We ran HSE06 (partly with r2SCAN force constants) + T-matrix and Boltzmann transport on Mo on In's site in zinc-blende InP in F-43m (charge +1, 2 unpaired electrons, no free-carrier scattering, 1e20 defects/cm³, 300 K, relaxation-time approximation) (remark: the same calculation in r2SCAN missed its lab check on dopants that give free carriers; the defect's scattering is probably a little low; leaves out scattering by the defect's spin or reorientation) and found that its phonon frequency (below which 50% of the heat is carried) is 1.4 THz and its phonon mean free path (below which 50% of the heat is carried) is 590 nm. When rutile TiO2 ((100) film strained 25% of the way to the lattice of IrO2, space group P42/mnm, the ideal rutile cell's axes, single domain at 0 K and fixed strain) is calculated with r2SCAN+rVV10 with PBEsol's Born charges and ε∞ (remark: this method missed its lab check; functionals disagree on whether it's polar; its symmetry isn't settled; undoped rutile TiO2 comes out much too soft), the mean static permittivity is 6960, the static permittivity normal to the film is 475, the static permittivity along a is 475, the static permittivity along b is 473 and the static permittivity along c is 19940.